Computed values

| Crystal | Functional | Remark | Reaction energy with each species adsorbed separately [eV] |
|---|---|---|---|
| elementary step CH3NH2* + * → CH2NH2* + H* on Ru(0001) | r²SCAN+rVV10//rev-vdW-DF2 | not checked against measurements | -0.30 |